At the DFT (PBEsol) level, wurtzite-structure GaN containing 12.5 at.% zinc and 12.5 at.% silicon relative to total cations (stress-free, one quasi-random Ga36Zn6Si6N48 cell, lowest unconstrained path found for polarization reversal in 48 formula units) (remark: not checked against measurements) shows a switching barrier of 97.3 meV per formula unit.
At the DFT (PBEsol) level, Ce-alloyed polar Pca2₁ ZrO₂ with Ce on 6.25% of cation sites (stress-free, one quasi-random Zr30Ce2O64 cell, uniform polarization reversal with oxygen crossing the cation planes, through Pbcm) (remark: not checked against measurements) shows a switching barrier of 134.6 meV per formula unit, an energy of the reversed state relative to the start, with the dopants left in place of -0.1 meV per formula unit and a spontaneous polarization (half the charge switched along c) of 68.2 μC/cm².
According to HSE06 on r²SCAN+rVV10 geometries, wurtzite-structure AlN containing 16.7 at.% magnesium and 8.33 at.% tantalum relative to total cations ((0001) film at 0% biaxial strain, one quasi-random Al36Mg8Ta4N48 cell, lowest unconstrained path found for polarization reversal in 48 formula units) (remark: not checked against measurements) has a switching barrier of 79.3 meV per formula unit.
At the DFT (PBEsol) level, orthorhombic Pca2₁ Hf₀.₅Zr₀.₅O₂ ((111) film at +1% biaxial strain, one quasi-random Hf16Zr16O64 cell, uniform polarization reversal with the polar and spacer layers swapping roles) (remark: not checked against measurements; another path to the same state is lower) shows a switching barrier of 83.2 meV per formula unit.